Relaxed structures from a DFT study of Zn on Ga's site at the Ga core of the 90° Shockley partial in GaSb (F-43m)

They can include metastable forms and reference structures, such as a clean host or a free molecule. Learned potentials proposed many of the starting structures, and made any amorphous part.

The defect in the dipole's cell (Ga287Sb288Zn, net moment 1 μB), relaxed in r2SCAN:
576
Lattice="21.2393 -21.3152 0.0118 23.7565 21.3152 -0.032 0 0 17.3492" pbc="T T T"
Sb 22.123 -18.208 0.02
Ga 24.595 -17.304 0.024
Sb 16.97 -14.644 0.012
Sb 24.486 -14.649 0.014
Ga 19.479 -13.756 0.016
Ga 26.949 -13.709 0.009
Sb 11.877 -11.11 0.022
Sb 19.442 -11.095 0.01
Sb 26.918 -11.069 0.002
Ga 21.949 -10.209 0.007
Sb 21.98 -7.551 0.005
Sb 29.425 -7.55 -0.007
Ga 16.982 -6.658 -0.001
Ga 24.485 -6.655 0.001
Ga 31.917 -6.688 0.011
Ga 9.322 -6.617 0.02
Sb 24.6 -3.999 0.002
Sb 31.953 -4.045 0.002
Sb 9.249 -3.942 0.027
Ga 4.158 -3.104 0.025
Ga 19.654 -3.113 -0.006
Ga 27.104 -3.091 -0.006
Sb 19.983 -0.465 -0.008
Ga 1.25 0.452 0.045
Ga 22.502 0.452 -0.012
Zn 15.502 0.698 0.03
Sb 8.26 3.12 0
Sb 22.843 3.099 -0.009
Sb 38.346 3.055 0
Ga 25.373 4.007 -0.005
Ga 40.839 4.012 -0.009
Sb 33.089 6.583 0.014
Sb 18.054 6.677 -0.011
Sb 25.496 6.666 -0.004
Ga 28.021 7.549 0.003
Ga 35.618 7.507 -0.009
Ga 20.542 7.558 -0.011
Sb 20.571 10.206 -0.006
Sb 28.065 10.215 -0.002
Ga 15.613 11.053 0.015
Ga 23.059 11.105 -0.011
Ga 30.585 11.098 0.011
Sb 23.026 13.761 -0.014
Sb 30.569 13.773 -0.002
Ga 18.058 14.578 -0.022
Ga 25.519 14.655 -0.012
Sb 25.419 17.312 -0.017
Ga 20.409 18.18 -0.018
Sb 3.798 -0.447 0.122
Ga 8.731 0.462 0.121
Ga 33.047 3.881 0.052
Sb 15.587 13.686 0.052
Ga 34.453 -3.263 0.155
Sb 34.943 -0.68 0.616
Ga 12.007 0.729 1.845
Sb 37.588 -0.646 1.907
Sb 13.226 -3.9 2.037
Sb 30.622 -11.076 2.145
Ga 13.166 -6.588 2.11
Ga 15.84 -3.089 2.145
Sb 31.051 -0.48 2.106
Ga 26.21 0.464 2.128
Ga 42.533 0.47 2.143
Sb 19.105 3.08 2.144
Sb 11.795 3.32 2.097
Ga 7.025 4.07 2.144
Ga 9.403 7.617 2.105
Sb 21.661 17.283 2.146
Ga 24.129 18.191 2.149
Sb 18.388 -18.196 2.179
Ga 20.876 -17.295 2.187
Sb 20.751 -14.644 2.18
Sb 28.184 -14.609 2.162
Ga 15.65 -13.807 2.181
Ga 23.242 -13.754 2.179
Sb 15.647 -11.118 2.174
Sb 23.2 -11.1 2.172
Ga 33.125 -10.272 2.155
Ga 10.617 -10.182 2.194
Ga 18.171 -10.22 2.181
Ga 25.687 -10.197 2.173
Sb 33.114 -7.65 2.158
Sb 10.628 -7.484 2.188
Sb 18.209 -7.548 2.184
Sb 25.714 -7.547 2.167
Ga 20.736 -6.666 2.175
Ga 28.207 -6.66 2.159
Sb 5.47 -3.965 2.2
Sb 20.856 -4.004 2.179
Sb 28.299 -4.008 2.158
Ga 38.004 -3.253 2.152
Ga 23.381 -3.099 2.168
Ga 30.795 -3.138 2.175
Ga 7.978 -3.018 2.233
Sb 16.235 -0.458 2.196
Sb 23.676 -0.448 2.169
Ga 18.775 0.423 2.163
Sb 4.597 3.103 2.182
Sb 26.617 3.106 2.159
Ga 36.924 3.846 2.16
Ga 21.614 3.987 2.155
Ga 29.193 3.972 2.164
Ga 14.3 4.126 2.15
Sb 21.75 6.646 2.158
Sb 29.284 6.645 2.168
Sb 36.878 6.557 2.154
Sb 14.331 6.747 2.164
Ga 16.836 7.549 2.162
Ga 31.834 7.491 2.196
Ga 24.252 7.555 2.162
Sb 16.849 10.183 2.178
Sb 24.301 10.217 2.161
Sb 31.863 10.188 2.176
Ga 19.327 11.081 2.163
Ga 26.808 11.114 2.163
Sb 19.292 13.728 2.16
Sb 26.792 13.779 2.16
Ga 21.767 14.631 2.156
Ga 29.302 14.682 2.168
Sb 23.794 20.85 2.165
Ga 35.591 -6.807 2.259
Sb 35.563 -4.18 2.341
Ga 5.117 0.465 2.265
Sb 34.275 2.996 2.271
Sb 7.728 -0.346 2.436
Ga 33.513 0.431 2.544
Sb 12.648 -0.452 4.112
Sb 41.248 -0.466 4.243
Ga 38.671 0.442 4.176
Sb 16.967 -14.659 4.344
Sb 24.479 -14.654 4.349
Ga 19.478 -13.768 4.346
Ga 26.952 -13.757 4.347
Sb 19.446 -11.108 4.341
Sb 26.904 -11.114 4.338
Ga 14.39 -10.179 4.335
Ga 21.953 -10.218 4.34
Ga 29.383 -10.236 4.322
Sb 21.989 -7.56 4.335
Sb 29.379 -7.608 4.327
Sb 14.41 -7.486 4.315
Ga 31.88 -6.838 4.326
Ga 24.491 -6.656 4.334
Sb 31.877 -4.224 4.318
Sb 39.22 -4.067 4.343
Sb 24.607 -4.002 4.328
Ga 12.033 -3.071 4.258
Ga 19.609 -3.095 4.341
Ga 27.112 -3.101 4.324
Sb 27.372 -0.448 4.309
Ga 29.869 0.439 4.255
Ga 1.265 0.458 4.334
Sb 15.429 3.12 4.303
Sb 22.841 3.1 4.323
Sb 38.317 3.086 4.311
Ga 17.932 3.985 4.321
Ga 25.374 4.006 4.321
Ga 40.838 3.997 4.307
Ga 10.608 4.194 4.327
Sb 18.03 6.636 4.331
Sb 25.503 6.67 4.327
Sb 10.633 6.803 4.281
Ga 20.522 7.531 4.326
Ga 35.622 7.493 4.334
Ga 13.124 7.616 4.335
Ga 28.028 7.561 4.329
Sb 13.119 10.236 4.335
Sb 20.56 10.182 4.326
Sb 28.08 10.233 4.329
Ga 23.047 11.091 4.33
Ga 30.605 11.131 4.335
Sb 23.016 13.747 4.325
Sb 30.612 13.82 4.331
Ga 18.057 14.602 4.335
Ga 25.506 14.64 4.325
Sb 25.396 17.297 4.319
Ga 20.416 18.198 4.306
Sb 22.128 -18.207 4.354
Ga 24.6 -17.302 4.363
Sb 11.877 -11.121 4.356
Ga 16.956 -6.63 4.352
Ga 9.378 -6.53 4.367
Sb 17.041 -3.959 4.36
Sb 9.382 -3.819 4.378
Ga 4.124 -3.116 4.356
Sb 3.779 -0.455 4.362
Sb 19.913 -0.442 4.384
Ga 15.154 0.469 4.392
Ga 22.47 0.453 4.351
Sb 30.423 3.059 4.356
Sb 8.178 3.239 4.359
Ga 33.049 3.885 4.45
Sb 33.085 6.582 4.397
Ga 15.623 11.037 4.354
Sb 15.608 13.662 4.387
Ga 34.292 -3.291 4.506
Ga 8.787 0.68 4.741
Sb 33.799 -0.696 5.004
Ga 11.026 0.679 5.831
Sb 31.171 -0.66 6.27
Sb 37.688 -0.499 6.413
Ga 42.501 0.452 6.423
Sb 11.808 3.169 6.409
Sb 18.359 -18.21 6.514
Ga 20.855 -17.314 6.521
Sb 20.739 -14.658 6.518
Sb 28.177 -14.601 6.536
Ga 15.701 -13.756 6.513
Ga 23.231 -13.768 6.52
Sb 15.674 -11.085 6.499
Sb 23.19 -11.113 6.512
Sb 30.622 -11.071 6.497
Ga 10.618 -10.185 6.525
Ga 18.196 -10.21 6.508
Ga 25.677 -10.214 6.505
Ga 33.116 -10.238 6.517
Sb 25.701 -7.566 6.504
Sb 33.11 -7.614 6.522
Sb 10.629 -7.489 6.532
Sb 18.233 -7.548 6.5
Ga 20.755 -6.662 6.501
Ga 28.192 -6.695 6.499
Ga 13.165 -6.582 6.507
Sb 28.259 -4.054 6.499
Sb 5.424 -4.01 6.519
Sb 20.878 -4.003 6.491
Sb 13.213 -3.89 6.509
Ga 30.752 -3.26 6.473
Ga 37.968 -3.164 6.492
Ga 7.912 -3.055 6.531
Ga 23.405 -3.098 6.497
Ga 15.805 -3.023 6.546
Sb 23.728 -0.449 6.494
Ga 26.246 0.476 6.494
Sb 4.579 3.115 6.529
Sb 19.116 3.086 6.5
Sb 26.605 3.119 6.498
Ga 14.291 4.036 6.483
Ga 21.629 3.986 6.494
Ga 29.162 3.999 6.496
Ga 37.036 3.975 6.519
Sb 21.75 6.647 6.497
Sb 36.948 6.645 6.5
Sb 14.324 6.677 6.485
Sb 29.272 6.664 6.504
Ga 16.819 7.527 6.501
Ga 24.255 7.546 6.497
Ga 31.811 7.536 6.532
Ga 9.405 7.616 6.472
Sb 16.846 10.164 6.517
Sb 24.297 10.205 6.498
Sb 31.854 10.217 6.513
Ga 19.328 11.062 6.494
Ga 26.803 11.094 6.499
Sb 19.302 13.707 6.488
Sb 26.773 13.755 6.495
Ga 21.767 14.643 6.491
Ga 29.278 14.645 6.496
Sb 21.665 17.3 6.481
Ga 24.136 18.205 6.487
Sb 23.815 20.868 6.471
Ga 35.601 -6.8 6.559
Sb 35.572 -4.173 6.612
Sb 7.326 -0.438 6.643
Ga 18.66 0.446 6.569
Ga 4.85 0.454 6.581
Sb 34.515 3.051 6.613
Ga 7.015 4.08 6.553
Sb 16.054 -0.358 6.725
Ga 35.242 0.473 6.875
Sb 11.037 -0.422 8.285
Sb 14.447 -7.529 8.65
Sb 39.219 -4.097 8.636
Ga 11.705 -3.02 8.573
Sb 20.019 -0.465 8.649
Sb 27.557 -0.451 8.592
Sb 41.396 -0.467 8.633
Ga 30.15 0.444 8.574
Ga 38.9 0.42 8.562
Sb 30.469 3.091 8.637
Ga 10.67 4.11 8.592
Sb 10.638 6.735 8.621
Ga 18.059 14.578 8.649
Sb 22.111 -18.21 8.697
Ga 24.58 -17.305 8.702
Sb 16.972 -14.648 8.688
Sb 24.48 -14.649 8.692
Ga 19.482 -13.762 8.689
Ga 26.943 -13.709 8.69
Sb 11.88 -11.107 8.697
Sb 19.448 -11.102 8.681
Sb 26.916 -11.068 8.68
Ga 14.404 -10.208 8.673
Ga 21.955 -10.21 8.68
Ga 29.401 -10.18 8.663
Sb 21.991 -7.551 8.674
Sb 29.425 -7.541 8.672
Ga 16.986 -6.659 8.668
Ga 24.497 -6.652 8.674
Ga 31.92 -6.688 8.686
Ga 9.3 -6.633 8.699
Sb 9.208 -3.967 8.708
Sb 17.109 -3.997 8.656
Sb 24.62 -3.992 8.669
Sb 31.967 -4.042 8.686
Ga 4.147 -3.106 8.702
Ga 19.661 -3.113 8.665
Ga 27.133 -3.091 8.671
Ga 1.234 0.449 8.722
Ga 22.536 0.454 8.654
Sb 8.259 3.113 8.679
Sb 22.852 3.102 8.665
Sb 38.347 3.051 8.675
Sb 15.513 3.24 8.673
Ga 33.072 3.909 8.724
Ga 25.379 4.007 8.671
Ga 40.842 4.007 8.666
Ga 17.994 4.06 8.667
Sb 33.093 6.601 8.686
Sb 18.064 6.691 8.673
Sb 25.496 6.665 8.671
Ga 28.021 7.542 8.679
Ga 35.626 7.512 8.667
Ga 13.123 7.577 8.651
Ga 20.549 7.568 8.667
Sb 13.121 10.2 8.657
Sb 20.573 10.213 8.67
Sb 28.06 10.206 8.674
Ga 15.614 11.042 8.683
Ga 23.06 11.109 8.665
Ga 30.578 11.088 8.687
Sb 15.593 13.671 8.713
Sb 23.024 13.764 8.662
Sb 30.552 13.759 8.674
Ga 25.515 14.655 8.665
Sb 25.41 17.312 8.66
Ga 20.414 18.183 8.651
Ga 34.473 -3.265 8.825
Sb 3.774 -0.451 8.797
Ga 8.569 0.434 8.794
Ga 14.925 0.682 8.985
Sb 34.998 -0.684 9.28
Ga 12.656 0.68 10.036
Sb 37.609 -0.659 10.6
Sb 13.232 -3.865 10.689
Sb 11.875 3.171 10.717
Sb 28.182 -14.615 10.838
Sb 15.653 -11.116 10.849
Sb 23.201 -11.097 10.849
Sb 30.619 -11.075 10.821
Ga 33.117 -10.259 10.83
Ga 18.179 -10.227 10.849
Sb 18.224 -7.558 10.844
Sb 33.109 -7.638 10.841
Sb 25.72 -7.539 10.845
Ga 20.749 -6.668 10.844
Ga 13.174 -6.558 10.777
Ga 28.212 -6.646 10.84
Sb 20.881 -4.006 10.84
Sb 28.32 -3.994 10.844
Ga 38.02 -3.268 10.825
Ga 15.864 -3.055 10.801
Ga 23.409 -3.095 10.837
Sb 31.126 -0.476 10.835
Sb 16.423 -0.438 10.838
Sb 23.769 -0.448 10.809
Ga 18.913 0.446 10.843
Ga 26.323 0.456 10.786
Ga 42.528 0.467 10.824
Sb 19.15 3.101 10.833
Sb 26.639 3.107 10.828
Ga 36.932 3.855 10.835
Ga 21.647 4.002 10.837
Ga 29.214 3.959 10.846
Ga 7.016 4.061 10.809
Ga 14.286 4.164 10.804
Sb 29.295 6.636 10.838
Sb 36.884 6.563 10.829
Sb 21.762 6.657 10.835
Sb 14.351 6.771 10.838
Ga 9.401 7.617 10.776
Ga 16.848 7.569 10.842
Ga 24.261 7.561 10.839
Sb 24.303 10.221 10.837
Ga 19.332 11.093 10.838
Ga 26.809 11.114 10.84
Sb 19.294 13.737 10.835
Sb 26.787 13.777 10.837
Ga 21.768 14.638 10.832
Ga 29.295 14.676 10.846
Sb 21.66 17.289 10.822
Ga 24.128 18.195 10.828
Sb 18.385 -18.199 10.859
Ga 20.872 -17.297 10.867
Sb 20.75 -14.645 10.858
Ga 15.655 -13.804 10.856
Ga 23.24 -13.752 10.857
Ga 10.622 -10.174 10.87
Ga 25.688 -10.191 10.851
Sb 10.636 -7.474 10.859
Ga 35.599 -6.833 10.917
Sb 5.456 -3.973 10.878
Ga 30.823 -3.132 10.869
Ga 7.961 -3.029 10.92
Sb 34.29 3.02 10.938
Sb 4.586 3.101 10.857
Ga 31.84 7.496 10.875
Sb 16.856 10.198 10.854
Sb 31.867 10.193 10.852
Sb 23.796 20.854 10.854
Sb 35.591 -4.217 10.99
Ga 5.077 0.46 10.952
Sb 7.663 -0.366 11.127
Ga 33.613 0.442 11.204
Sb 12.698 -0.377 12.555
Ga 12.083 -2.974 12.911
Sb 41.246 -0.466 12.928
Ga 38.67 0.445 12.868
Sb 15.444 3.106 12.935
Ga 10.652 4.144 12.894
Sb 10.646 6.767 12.924
Sb 22.129 -18.206 13.035
Ga 24.6 -17.301 13.038
Sb 16.968 -14.658 13.021
Sb 24.48 -14.652 13.027
Ga 19.478 -13.766 13.023
Ga 26.954 -13.753 13.019
Sb 11.881 -11.117 13.03
Sb 19.447 -11.105 13.018
Sb 26.908 -11.108 13.014
Ga 14.391 -10.171 13.006
Ga 21.954 -10.215 13.017
Ga 29.385 -10.222 12.996
Sb 21.993 -7.556 13.012
Sb 29.387 -7.591 13.007
Sb 14.415 -7.476 12.98
Ga 31.883 -6.796 13.009
Ga 16.968 -6.644 13.005
Ga 24.495 -6.648 13.012
Ga 9.391 -6.509 13.036
Sb 31.909 -4.181 13.023
Sb 39.222 -4.07 13.027
Sb 17.071 -3.981 12.995
Sb 24.62 -3.994 13.007
Sb 9.422 -3.796 13.039
Ga 4.126 -3.116 13.038
Ga 19.639 -3.104 13.003
Ga 27.127 -3.091 13.013
Sb 20.05 -0.461 13.027
Sb 27.43 -0.445 13.004
Ga 15.195 0.436 12.976
Ga 29.953 0.406 13.035
Ga 1.271 0.459 13.031
Ga 22.576 0.452 13.001
Sb 30.434 3.05 13.042
Sb 22.866 3.106 13.002
Sb 38.313 3.088 12.992
Sb 8.2 3.231 13.011
Ga 17.931 3.988 12.997
Ga 25.396 4.005 13.001
Ga 40.834 3.996 12.986
Sb 18.038 6.641 13.006
Sb 25.514 6.67 13
Ga 20.527 7.536 13.002
Ga 35.624 7.496 13.009
Ga 13.119 7.631 12.992
Ga 28.039 7.559 13.001
Sb 13.115 10.247 13.005
Sb 20.562 10.187 13.001
Sb 28.088 10.233 13.001
Ga 15.621 11.043 13.03
Ga 23.049 11.095 13.006
Ga 30.612 11.138 13.011
Sb 23.016 13.751 13.002
Sb 30.624 13.828 13.005
Ga 18.056 14.601 13.012
Ga 25.506 14.643 13.003
Sb 25.396 17.299 12.998
Ga 20.415 18.199 12.986
Ga 34.358 -3.294 13.142
Sb 3.791 -0.454 13.073
Ga 33.049 3.882 13.126
Sb 33.09 6.581 13.073
Sb 15.604 13.666 13.066
Ga 8.785 0.666 13.391
Sb 33.946 -0.719 13.565
Ga 11.104 0.745 14.324
Sb 11.815 3.21 15.046
Sb 31.296 -0.573 15.082
Sb 37.706 -0.502 15.111
Ga 42.501 0.453 15.106
Ga 14.298 4.059 15.09
Sb 14.325 6.695 15.136
Ga 9.418 7.604 15.112
Sb 18.36 -18.208 15.192
Ga 20.856 -17.31 15.2
Sb 20.739 -14.653 15.196
Sb 28.187 -14.601 15.203
Ga 15.696 -13.754 15.187
Ga 23.233 -13.763 15.196
Sb 15.671 -11.082 15.172
Sb 23.192 -11.106 15.189
Sb 30.628 -11.079 15.16
Ga 10.623 -10.178 15.199
Ga 18.192 -10.206 15.183
Ga 25.68 -10.203 15.179
Ga 33.117 -10.232 15.19
Sb 25.706 -7.554 15.182
Sb 33.109 -7.609 15.198
Sb 10.64 -7.479 15.199
Sb 18.228 -7.543 15.173
Ga 35.6 -6.791 15.242
Ga 20.752 -6.662 15.177
Ga 28.198 -6.67 15.177
Ga 13.173 -6.56 15.17
Sb 5.445 -4.001 15.193
Sb 20.878 -4.005 15.17
Sb 28.287 -4.028 15.185
Sb 13.235 -3.866 15.16
Ga 30.766 -3.15 15.156
Ga 37.97 -3.166 15.177
Ga 7.947 -3.062 15.193
Ga 15.85 -3.074 15.183
Ga 23.404 -3.098 15.174
Sb 16.223 -0.442 15.203
Sb 23.733 -0.45 15.185
Ga 18.772 0.425 15.169
Ga 26.244 0.471 15.175
Sb 4.598 3.118 15.199
Sb 19.114 3.082 15.172
Sb 26.614 3.116 15.179
Ga 21.625 3.986 15.168
Ga 29.171 4.002 15.18
Ga 37.021 3.97 15.197
Ga 7.036 4.08 15.202
Sb 21.755 6.646 15.17
Sb 36.944 6.642 15.175
Sb 29.276 6.667 15.181
Ga 16.821 7.538 15.171
Ga 24.26 7.546 15.169
Ga 31.816 7.535 15.21
Sb 16.845 10.176 15.195
Sb 24.302 10.206 15.17
Sb 31.86 10.219 15.188
Ga 19.329 11.064 15.17
Ga 26.808 11.097 15.171
Sb 19.302 13.708 15.167
Sb 26.783 13.76 15.168
Ga 21.766 14.644 15.167
Ga 29.29 14.652 15.169
Sb 21.664 17.301 15.16
Ga 24.135 18.206 15.166
Sb 23.813 20.868 15.157
Sb 35.573 -4.167 15.294
Ga 4.914 0.463 15.278
Sb 34.505 3.033 15.29
Sb 7.416 -0.436 15.355
Ga 35.252 0.456 15.525
Sb 11.32 -0.36 16.915
Ga 30.009 0.433 17.213
Ga 38.913 0.43 17.243
Ga 10.648 4.141 17.219
Ga 14.4 -10.206 17.345
Ga 29.405 -10.19 17.329
Sb 14.442 -7.525 17.319
Sb 39.214 -4.099 17.322
Sb 17.103 -3.997 17.34
Ga 11.766 -3.011 17.266
Sb 27.45 -0.451 17.324
Sb 41.397 -0.47 17.313
Sb 30.439 3.074 17.329
Sb 15.431 3.248 17.312
Ga 17.937 4.043 17.329
Sb 10.641 6.758 17.285
Ga 13.133 7.573 17.314
Sb 13.125 10.197 17.328
